Simulation summary

CsNa2YBi2 [P-3m1, trigonal]
functional: r2SCAN
V/N: 36.1 Å^3/atom

GeS2 (germanium disulfide) [Ibam, orthorhombic], (130) face
functional: r2SCAN
surface energy σ: 0.04 J m⁻²

half-Heusler TiIrSb [F-43m]
functional: r2SCAN
ρ: 10.40 g/cc
atomization energy per atom: 5.72 eV/atom

Y2CuO4 [Cmce, orthorhombic]
functional: r2SCAN
ΔH_f: -2.97 eV/atom

Al2O3 [Cc]
functional: r2SCAN
ρ: 2.69 g/cc
energy above the convex hull of competing phases: 151 meV atom⁻¹
atomization energy per atom: 6.30 eV/atom
lab value: Al2O3 (phase not stated): density = 3.9 g/cm³ (fiber), cohesive energy = 6.386 eV per atom (heats of formation)

NaIn2Bi [Cmcm, orthorhombic]
functional: r2SCAN+rVV10
V/N: 27.4 Å^3/atom

CaCoN [P4_2/mmc, tetragonal]
functional: PBEsol
ΔH_f: -0.68 eV/atom

MgTi2Te4 [Fd-3m, cubic], j: 0.0, double counting: fixed, bands: pbesol, kelvin: 600
functional: PBEsol+DMFT at 600 K with J = 0 eV and a fixed double counting, paramagnetic
PM-state E_gap (DMFT): 0.0 eV
DMFT quasiparticle mass enhancement m*/m_b: 2.41
γ_DMFT per f.u.: 77.7 mJ/(mol K²)
largest dynamically screened local magnetic moment along a single axis in the paramagnetic phase (DMFT): 0.70 Bohr magnetons
highest DMFT-calculated instantaneous local moment along the quantization axis: 1.46 Bohr magnetons

BaSO4 (barium sulfate) [P6_222, hexagonal], compare: structure
functional: PBEsol against the same structure relaxed again
PBEsol energy relative to the lower-energy structure in its trial report: 39 meV atom⁻¹

BaCl2F7 [P1, triclinic]
functional: r2SCAN
calculated VBM–CBM gap: 3.39 eV

Mg2Fe2Tc2O9 [P-3c1]
functional: HSE06
ΔH_f: -1.97 eV/atom

Ga2CrO5 [C2/m, monoclinic]
functional: r2SCAN+U
remark: the magnetic order is undecided
maximum local moment m_max: 1.88 Bohr magnetons
saturation magnetization: 0.28 T
FM stabilisation energy against the most favourable competing order: 0.0 meV per magnetic atom

Sc2IrO6 [P321, trigonal]
functional: r2SCAN
ρ: 5.97 g/cc
atomization energy per atom: 6.02 eV/atom

FeNbO4 [C2/m]
functional: r2SCAN
bulk modulus K: 177 GPa

Sr3Ag2Hg2P4 [P-3m1]
functional: r2SCAN+rVV10
ρ: 6.49 g/cc
energy above the convex hull of competing phases: 42 meV atom⁻¹
atomization energy per atom: 3.24 eV/atom
electronic DOS g(E_F): 0.04 per eV per atom

NaAg3Hf2O6 [P6_322, hexagonal]
functional: r2SCAN
net spin moment: 0.00 μB per atom

LiZn2CoMn2O8 [P4_32_12, tetragonal]
functional: r2SCAN+U
V/N: 9.7 Å^3/atom

ScZn2Ge3 [P3m1, trigonal]
functional: r2SCAN
ΔH_f: -0.28 eV/atom

ZrNb2O5 [R-3, rhombohedral]
functional: r2SCAN
V/N: 13.6 Å^3/atom

ordered TiGe0.25Si1.75 [I2_12_12_1, orthorhombic]
functional: PBEsol+DMFT at 600 K with a fixed double counting
magnetic-ion share of the DMFT DOS at the gap edge where that share is smaller (0 if gapless or if a wide band sets the gap): 0.00 %

GdNi3O6 [P2_1/c, monoclinic]
functional: r2SCAN+U
V/N: 11.7 Å^3/atom

La2GdScRuI5 [P1]
functional: r2SCAN
ρ: 5.52 g/cc
energy above the convex hull of competing phases: 69 meV atom⁻¹
atomization energy per atom: 4.14 eV/atom

NiMoO3 [Pm]
functional: r2SCAN+U
V/N: 10.8 Å^3/atom

Zn3MoO6 [Pa-3, cubic]
functional: r2SCAN
net spin moment: 0.00 μB per atom